{"formula": "bare VN(100)", "case": "recoil ejection of N from the surface, kick along the outward normal to the N atom, which has 5 N-V bonds to the surface and lies 0.09 Å below the highest atom, 0.67 nm² cell at 0 K, one trajectory after a recoil of 8.088 eV", "xc": "r²SCAN molecular dynamics", "rise of the N (at 5.2 fs) [Å]": 0.54, "rise of the N (at 10.95 fs) [Å]": 1.07, "rise of the N (at 16.74 fs) [Å]": 1.51, "rise of the N (at 26.14 fs) [Å]": 2.03, "rise of the N (at 39.63 fs) [Å]": 2.56, "rise of the N (at 56.33 fs) [Å]": 3.06}